DFT results

Calculations on AlBP2 (P-3m1, trigonal) with rVV10 yield a volume per atom of 14.3 Å^3/atom.